Computed values

formula	space group	functional	remark	mixing enthalpy with respect to Cmcm BrCl and Cmcm BrI [meV per atom]
Br₄I₃Cl	Imm2, orthorhombic	HSE06+D3(BJ)	doubtful: it includes the strain energy of another functional's geometry	-8.945